Computed values

compound	space group	system	method	remark	result
CsNa8B21O36	I-4	Mg dopant on a Na site, 8g (0.1, 0.39, 0.95)	DD-RSH-CAM	further charges may be stable	charge-state transition level (+1/-1) referenced to the VBM 8.43 eV; charge-state transition level (+1/-1) under the CBM 1.21 eV
SrB2O4	Pbcn	N dopant on an O site, Wyckoff position 8d at (0.21, 0.35, 0.15)	HSE	-	charge-state transition level (+1/0) referenced to the VBM 0.80 eV; charge-state transition level (+1/0) under the CBM 6.03 eV; charge-state transition level (0/-1) referenced to the VBM 2.94 eV; charge-state transition level (0/-1) under the CBM 3.89 eV
SrLaSbTe	R3m	F dopant on a Te site	HSE	-	charge-state transition level (+1/0) referenced to the VBM 0.90 eV; charge-state transition level (+1/0) under the CBM 0.01 eV
ordered BeTe0.75Se0.25	P-4m2	vacancy on the Te sublattice, Wyckoff 2f, x = 0.5, y = 0.5, z = 0.26	DD-RSH-CAM	further charges may be stable	charge-state transition level (+2/+1) referenced to the VBM 1.48 eV; charge-state transition level (+2/+1) under the CBM 1.43 eV; charge-state transition level (+1/0) referenced to the VBM 1.60 eV; charge-state transition level (+1/0) under the CBM 1.30 eV
Na2CuH3	Cmce	Co dopant on a Cu site	HSE	-	charge-state transition level (+1/0) referenced to the VBM 1.17 eV; charge-state transition level (+1/0) under the CBM 2.48 eV; charge-state transition level (0/-1) referenced to the VBM 3.01 eV; charge-state transition level (0/-1) under the CBM 0.64 eV
wurtzite-derived Mg2SbN3	-	N antisite on the Sb site	HSE	-	charge-state transition level (+1/0) referenced to the VBM 0.71 eV; charge-state transition level (+1/0) under the CBM 1.99 eV
hexagonal InN	-	H interstitial	r2SCAN with HSE06 band edges	-	charge-state transition level (+1/0) referenced to the VBM 0.67 eV; charge-state transition level (+1/0) under the CBM 0.00 eV
ordered Ga0.75Al0.25N	Pm	vacancy on the N sublattice, Wyckoff site 1a, x = 0.88, y = 0, z = 0.67	DD-RSH-CAM	further charges may be stable	charge-state transition level (+3/+1) referenced to the VBM 0.83 eV; charge-state transition level (+3/+1) under the CBM 3.43 eV; charge-state transition level (+1/0) referenced to the VBM 3.81 eV; charge-state transition level (+1/0) under the CBM 0.44 eV; charge-state transition level (0/-1) referenced to the VBM 4.00 eV; charge-state transition level (0/-1) under the CBM 0.25 eV
ceria (CeO2)	Fm-3m	O self-interstitial	HSE	-	charge-state transition level (+3/+2) referenced to the VBM 0.41 eV; charge-state transition level (+3/+2) under the CBM 3.10 eV; charge-state transition level (+2/0) referenced to the VBM 1.30 eV; charge-state transition level (+2/0) under the CBM 2.21 eV; charge-state transition level (0/-2) referenced to the VBM 2.54 eV; charge-state transition level (0/-2) under the CBM 0.97 eV
Cu3PSe3S	Cm	Mg dopant on a Cu site, Wyckoff site 2a, x = 0, y = 0, z = 0	r2SCAN with HSE06 band edges	further charges may be stable	charge-state transition level (+1/0) referenced to the VBM 1.09 eV; charge-state transition level (+1/0) under the CBM 0.03 eV
BaZn2Si2O7	Cmcm	H interstitial	HSE	-	charge-state transition level (+1/-1) referenced to the VBM 4.15 eV; charge-state transition level (+1/-1) under the CBM 1.12 eV
HgPbP14	Pnma	interstitial H	DD-RSH-CAM	-	charge-state transition level (+1/-1) referenced to the VBM 1.47 eV; charge-state transition level (+1/-1) under the CBM 0.63 eV
Ba2Ge2Te5	Pna21	I on Te's site, site 4a at 0.08 0.7 0.55	HSE	further charges may be stable	charge-state transition level (+1/-1) referenced to the VBM 1.18 eV; charge-state transition level (+1/-1) under the CBM 0.17 eV
Na2Ba2UO2S4	P-1	F dopant on an O site	r2SCAN with HSE06 band edges	-	charge-state transition level (+1/0) referenced to the VBM 0.89 eV; charge-state transition level (+1/0) under the CBM 1.66 eV
orthorhombic AgGaS2	-	vacancy on the Ga sublattice	HSE	further charges may be stable	charge-state transition level (+2/+1) referenced to the VBM 0.11 eV; charge-state transition level (+2/+1) under the CBM 2.27 eV; charge-state transition level (+1/-1) referenced to the VBM 0.96 eV; charge-state transition level (+1/-1) under the CBM 1.42 eV; charge-state transition level (-1/-3) referenced to the VBM 1.69 eV; charge-state transition level (-1/-3) under the CBM 0.69 eV
4H-SiC	P6_3mc	complex formed by a Be dopant on a Si site and an Al dopant on a Si site	HSE	-	charge-state transition level (0/-1) referenced to the VBM 0.25 eV; charge-state transition level (0/-1) under the CBM 2.89 eV; charge-state transition level (-1/-2) referenced to the VBM 0.86 eV; charge-state transition level (-1/-2) under the CBM 2.28 eV; charge-state transition level (-2/-3) referenced to the VBM 1.69 eV; charge-state transition level (-2/-3) under the CBM 1.45 eV
ordered AgGaTe1.5Se0.5	C2	Tb dopant on an Ag site	r2SCAN+rVV10 with HSE06 band edges	further charges may be stable; 4f levels left out	charge-state transition level (+2/0) referenced to the VBM 0.96 eV; charge-state transition level (+2/0) under the CBM 0.30 eV
MgO	Fm-3m	Fe interstitial	HSE	further charges may be stable	charge-state transition level (+3/+2) referenced to the VBM 1.03 eV; charge-state transition level (+3/+2) under the CBM 5.51 eV; charge-state transition level (+2/+1) referenced to the VBM 3.45 eV; charge-state transition level (+2/+1) under the CBM 3.09 eV; charge-state transition level (+1/0) referenced to the VBM 5.47 eV; charge-state transition level (+1/0) under the CBM 1.07 eV
alpha-AlF3	R-3c	Co dopant on an Al site	DD-RSH-CAM	-	charge-state transition level (0/-1) referenced to the VBM 8.17 eV; charge-state transition level (0/-1) under the CBM 7.31 eV
Ba2AsSe3Br	Pnma	vacancy on the Se sublattice, Wyckoff position 8d at (0.21, 0.0, 0.42)	DD-RSH-CAM	further charges may be stable	charge-state transition level (+2/+1) referenced to the VBM 1.08 eV; charge-state transition level (+2/+1) under the CBM 2.09 eV; charge-state transition level (+1/0) referenced to the VBM 1.42 eV; charge-state transition level (+1/0) under the CBM 1.75 eV
CaGe4O9	C2	La on Ca's site	r2SCAN with HSE06 band edges	-	charge-state transition level (+1/-1) referenced to the VBM 4.46 eV; charge-state transition level (+1/-1) under the CBM 0.71 eV
K2AuP	Cmcm	Tm dopant on an Au site	r2SCAN+rVV10 with HSE06 band edges	4f levels left out	charge-state transition level (+2/+1) referenced to the VBM 0.14 eV; charge-state transition level (+2/+1) under the CBM 1.34 eV; charge-state transition level (+1/0) referenced to the VBM 0.84 eV; charge-state transition level (+1/0) under the CBM 0.65 eV
BiIn2GaS6	P2_1/m	Pb dopant on a Bi site	HSE	-	charge-state transition level (+3/+1) referenced to the VBM 0.59 eV; charge-state transition level (+3/+1) under the CBM 2.13 eV; charge-state transition level (+1/-1) referenced to the VBM 0.60 eV; charge-state transition level (+1/-1) under the CBM 2.12 eV
AgGaP2Se6	P-31c	Sb dopant on a Se site	HSE	-	charge-state transition level (+1/0) referenced to the VBM 0.22 eV; charge-state transition level (+1/0) under the CBM 1.14 eV; charge-state transition level (0/-1) referenced to the VBM 1.08 eV; charge-state transition level (0/-1) under the CBM 0.28 eV
KPt2S3	R-3m	H interstitial	HSE	-	charge-state transition level (+1/0) referenced to the VBM 0.76 eV; charge-state transition level (+1/0) under the CBM 1.35 eV; charge-state transition level (0/-1) referenced to the VBM 1.58 eV; charge-state transition level (0/-1) under the CBM 0.53 eV
ordered Cu3Ta0.5Nb0.5Se4	F-43m	W dopant on a Nb site	HSE	further charges may be stable	charge-state transition level (+1/0) referenced to the VBM 1.39 eV; charge-state transition level (+1/0) under the CBM 0.91 eV
15R-ZnS	-	S antisite on the Zn site, Wyckoff site 3a, x = 0, y = 0, z = 0	DD-RSH-CAM	-	charge-state transition level (-1/-2) referenced to the VBM 2.66 eV; charge-state transition level (-1/-2) under the CBM 1.48 eV
Zn4P6ON12	I-43m	O vacancy	HSE	further charges may be stable	charge-state transition level (+2/0) referenced to the VBM 1.81 eV; charge-state transition level (+2/0) under the CBM 2.83 eV
quartz-type BAsO4	P3_121	Cl dopant on an O site, 6c (0.13, 0.72, 0.29)	r2SCAN with HSE06 band edges	-	charge-state transition level (+1/-1) referenced to the VBM 4.02 eV; charge-state transition level (+1/-1) under the CBM 2.54 eV
rocksalt CaSe	Fm-3m	As dopant on a Se site	HSE	-	charge-state transition level (+1/0) referenced to the VBM 0.33 eV; charge-state transition level (+1/0) under the CBM 2.63 eV; charge-state transition level (0/-1) referenced to the VBM 1.07 eV; charge-state transition level (0/-1) under the CBM 1.89 eV
NASICON-type RbSn2(PO4)3	-	Sb dopant on a Sn site, 6c (0, 0, 0.34)	HSE	-	charge-state transition level (+1/-1) referenced to the VBM 3.87 eV; charge-state transition level (+1/-1) under the CBM 1.83 eV
rutile GeO2	P4_2/mnm	complex formed by a N dopant on an O site and an Al dopant on a Ge site	HSE	Al_Ge–N_O(+4) may not be converged; Al_Ge–N_O(+3) has rearranged away from the named sites	charge-state transition level (+4/+3) referenced to the VBM 0.73 eV; charge-state transition level (+4/+3) under the CBM 3.01 eV